Computed values

Crystal	System	Theory	Remark	Harmonic wavenumber (intensity-weighted mean) [cm-1]
α-cristobalite SiO₂(101) slab bearing 4.9 single silanols (≡Si-OH) per square nanometer of surface	band of the antisymmetric C-H stretch of CH3 bonded to Si (6 modes per cell) at the reacting site before the step O-SiMe3* + AlCl3 → O-AlCl2* + SiMe3Cl (earlier: SiMe3(NMe2) binds at O-H and loses NMe2 as HNMe2), 1.6 nm² cell	DFT-PBEsol	such values missed their lab check in r2SCAN+rVV10	3036